DFT results

We ran transition-state theory on r2SCAN+rVV10 on the reaction Si-H + HCl → Si-Cl + H2 of one molecule with one Si-H bond in Si40C44H60 model of a-SiC:H at 42 at% H (H bound to 1 Si is displaced from Si with 1 H and 3 C ligands, at a single representative 1.51 Å bond) (remark: not checked against measurements; the glass is a bond-switching model; no tunnelling or back reaction) and found that its common logarithm of the preexponential factor A in s⁻¹ (T = 900 °C, zero-point contribution included) is 12.5.